Calculations on gaseous Ta((CH3)3CN)(N(CH3)2)2(OOH) with ωB97X-D3(BJ) yield an electric dipole moment of 2.39 D.
Calculations on gaseous Si(CH2CH3)(N(CH3)2)3 with ωB97X-D3(BJ) yield an electric dipole moment of 0.29 D.
With ωB97X-D3(BJ), we obtain for gaseous Rh(SiHCl2)Cl2 (remark: a ground state's spin is unsure) an electric dipole moment of 2.33 D.
With ωB97M-V without VV10//ωB97X-D3(BJ), we obtain for gaseous Zr(NMe2)3(O2CH) (name: tris(dimethylamido)(formato)zirconium) an electric dipole moment of 0.63 D.
Calculations on gaseous Co(Me-amd)Cl (Me-amd: N,N'-dimethylacetamidinate) with ωB97X-D3(BJ) yield an electric dipole moment of 6.40 D.
Calculations on gaseous Hf(NMe2)3(OSiH3) (name: tris(dimethylamido)(siloxo)hafnium) with ωB97M-V without VV10//ωB97X-D3(BJ) yield an electric dipole moment of 1.64 D.
With ωB97M-V without VV10//ωB97X-D3(BJ), we obtain for gaseous TeCl(NiPr2) (name: chloro(diisopropylamido)tellurium) an electric dipole moment of 3.04 D.
Calculations on a single gas-phase pair of neutral La and Pb atoms (lowest electronic state found, positive when Pb carries the partial positive charge) with scalar-relativistic r2SCAN yield an electric dipole moment μ(r = 0.4 Å) of 0.59 D, an electric dipole moment μ(r = 0.45 Å) of 1.19 D, an electric dipole moment μ(r = 0.5 Å) of 2.12 D, an electric dipole moment μ(r = 0.6 Å) of -0.60 D, an electric dipole moment μ(r = 0.7 Å) of 0.26 D and an electric dipole moment μ(r = 0.8 Å) of 0.87 D.
Calculations on gaseous Nb(CH3NCH2)(N(CH3)2)4 with ωB97X-D3(BJ) yield an electric dipole moment of 3.28 D.
Calculations on gaseous Mo(CH3)3F3 with ωB97X-D3(BJ) yield an electric dipole moment of 2.91 D.
Calculations on gaseous RuH(SH)(CO)4 with ωB97X-D3(BJ) yield an electric dipole moment of 2.88 D.